Computed values

amorphous SiO2 with 4.1 OH per 100 Å² of surface, MoO2Cl2 adsorbed on a full inhibitor layer of trimethoxy(propyl)silane (bound by Si(nPr)(OMe)3 + H* → SiC5H13O2* + CH4O; 2.8 per nm²), less one molecule per cell,, 1.45 nm² cell, gas at 10 Pa by transition-state theory on r2SCAN+rVV10 (remark: not checked against measurements; one patch of a glass that a learned potential made; the slab has a lower form; with estimated vibrations) => log10 of the equilibrium fractional coverage by the intact molecule at 400 °C, ignoring reactions -7.2
electron-impact ion-pair formation from gas-phase HOCO giving C(OH)⁺ and O⁻, parent molecule: hydroxyformyl radical by B2GP-PLYP-D3(BJ)//ωB97X-D3(BJ) (remark: not checked against measurements) => thermochemical threshold at 0 K 13.21 eV
the gas-phase reaction ZnEt2(thf) → ZnEt2 + THF, thf: tetrahydrofuran by PBE0-D3(BJ) => interatomic distance from zinc to the oxygen atom of the leaving ligand in the reactant 2.436 Å, total Mayer-Wiberg bond order to the leaving ligand 0.05, inverse compliance constant of the breaking bond 14 N/m, sum of Bader atomic charges over the leaving ligand in the reactant 0.02 e, electronic dissociation energy to frozen fragments 40 kJ/mol
Ce-alloyed polar Pca2₁ Hf0.5Zr0.5O2 with Ce on 25% of cation sites, stress-free, one quasi-random Hf12Zr12Ce8O64 cell by LDA (remark: the polar phase is strongly distorted) => one third of the trace of the static dielectric tensor at fixed strain 31.0, long-axis (a) static dielectric constant, strain-clamped 24.5, low-frequency dielectric constant along [010], clamped cell 29.7, polar-axis (c) static dielectric constant, strain-clamped 38.8
amorphous In-Ga-Zn oxide (In:Ga:Zn = 3:2:1), O atom (bonded to 2 Ga and 2 Zn; 3.95 Å from the defect) at an O vacancy (charge 0; the missing O was bonded to 2 In and 2 Ga; nearest metals In at 1.9 Å, Ga at 2.2 Å, In at 2.3 Å, Ga at 2.4 Å and In at 2.9 Å) by r²SCAN (remark: not checked against measurements; a learned potential made the glass; with the core hole its sign may differ) => initial-state O 1s core-level shift (CLS) from the mean O binding energy in the defect-free film 0.48 eV, initial-state O 1s core-level binding energy shift relative to the same atom in the defect-free structure 0.08 eV
monoclinic gallium aluminum nitride (GaAl7N8) (space group No. 8), point defect Ru_Al, an ordered alloy, on the 4b site with 4 N neighbours at a mean 1.89 Å, with the pure elements as reservoirs by HSE06 (remark: a hybrid suits this metal reservoir poorly; not checked against measurements) => charge-state -2 formation energy (EF at the VB maximum) 14.07 eV
interstitial C near the interface of SiO2 on the polar faces of 4H-SiC, 0.5 Å into the 4H-SiC from interface 1, the Si face, (0001), of 4H-SiC against SiO2, bonded to 2 C + 1 Si at charge +2, bonded to 1 C + 3 Si at charge -2 by r²SCAN (remark: one site in one model; a lower state of another sort isn't counted; the same calculation in HSE06 missed its lab check) => effective Hubbard correlation energy U of the defect at charge 0 1.13 eV
unpassivated silicon (100) in the p(2×2) tilted-dimer structure, C atom (bonded to 2 H, O and C; C-O 1.44 Å, C-C 1.51 Å; one of 3 alike) of intact adsorbed Si(OEt)4, coverage 0.85 per nm² by HSE06 ΔSCF on r2SCAN+rVV10 geometries (remark: its lab check passed, but had no case like this; at best metastable, as a reacted form is lower) => BE(C 1s) relative to E_vac of the surface prior to adsorption (single-line experimental calibration) 292.17 eV
polar orthorhombic (Pca2_1) Hf0.5Zr0.5O2, Al on 6.25% of cation sites, Y on 6.25% of cation sites, compensating O vacancies on 3.12% of O sites, stress-free, one quasi-random Hf14Zr14Al2Y2O62 cell, single domain, axis 1 the long one and 3 along the polarization as counted from fluorite by r²SCAN (remark: not checked against measurements) => effective piezoelectric coefficient d33,f of a clamped film along c -4.32 pm/V
h-BN (space group P63/mmc), Sr on B's site by r2SCAN+rVV10 with HSE06 band edges (remark: such peaks were too low in GaN; this method missed its lab check on levels) => peak photon energy emitted if electron capture by the 0 charge state is radiative 2.46 eV
In-Ga-Zn oxide (amorphous, 1:3:6 metal atomic ratio), O atom (bonded to 1 In, 1 Ga and 2 Zn; 2.89 Å from the defect) at an O vacancy holding two H (charge +2; as one H on metal and a hydroxyl; the missing O was bonded to 1 Ga and 3 Zn; nearest metals Ga at 1.8 Å, Zn at 2.1 Å, Zn at 2.3 Å, Zn at 2.8 Å and Zn at 3.3 Å) by r²SCAN (remark: such values missed their lab check; a learned potential made the glass; the structure isn't a minimum in HSE06) => C_Q (e²qQ/h) of ¹⁷O 2.89 MHz, electric-field-gradient (EFG) asymmetry η 0.47
Al2O3 on As-terminated GaAs(001), O atom (bonded to 3 Al at 1.71 to 1.91 Å; 1.9 Å into the amorphous Al2O3 from the interface) in a stack by HSE06 (remark: one small model of the interface) => net charge on O from ground-state IAO population analysis -0.90 e
gaseous SiHI, name: iodosilylene by binary-encounter-Bethe (BEB) theory on Hartree-Fock orbitals with an ωB97M-V threshold (remark: not checked against measurements) => 10 eV total electron ionisation (EI) cross-section 0.267 Å², 12 eV total electron ionisation (EI) cross-section 1.29 Å², 15 eV total electron ionisation (EI) cross-section 3.24 Å², 20 eV total electron ionisation (EI) cross-section 5.70 Å², 30 eV total electron ionisation (EI) cross-section 8.37 Å², 50 eV total electron ionisation (EI) cross-section 9.64 Å²
aqueous oxidation of the Si-Si bond of SiH-Si across the dimer of a nine-atom cage cut from Si(100) and capped with H (a cluster model of silicon) by HO2⁻, 3 further explicit waters, etchant at 1 mol/L, multistep oxidation by ωB97M-V/SMD//B3LYP-D4 (remark: this method missed its lab check) => gas-phase electronic contribution to ΔG‡ at 25 °C -107.8 kJ/mol, continuum solvation contribution to the Gibbs energy of activation at 25 °C 93.4 kJ/mol, ZPE part of the Gibbs barrier (25 °C) 3.8 kJ/mol, thermal enthalpy term in the activation free energy at 25 °C 1.9 kJ/mol, entropic contribution (−TΔS‡) to the Gibbs free energy of activation at 25 °C 51.9 kJ/mol
N dangling bond (backed by two Si) with added H near the interface of nitrided SiO2 on Si(110), 0.2 Å into the Si from interface 2 by HISS (remark: one site in one model; the defect moves or rebonds away from this site; a lower structure may be missing; the same calculation in HSE06 missed its lab check) => defect passivation energy with chemical potentials set by H2 molecules (Fermi energy at Si midgap, negative if exothermic) -1.21 eV
MoH2Cp2 adsorbed on Si-terminated Mo3Si(110) by rev-vdW-DF2 => intra-adsorbate Mo–H bond length 1.85 Å